clean Ru(0001), reaction CoCp(CO)2 → Co(C5H5)(CO)* + CO* (CoCp(CO)2 = dicarbonyl(cyclopentadienyl)cobalt) at a full inhibitor layer of acetylacetone (enol) (bound by Hacac → C5H7O2* + ½ H2; 2.5 per nm²), less one molecule per cell,, 1.57 nm² cell; r2SCAN+rVV10 (remark: not checked against measurements); ΔE, separated reactants → adsorbed products: -3.03 eV
BOH(ads) → OH(ads) + B(ads) on the Mo(111) surface; r2SCAN+rVV10//rev-vdW-DF2 (remark: not checked against measurements); reaction energy at infinite separation of the adsorbed species: -0.14 eV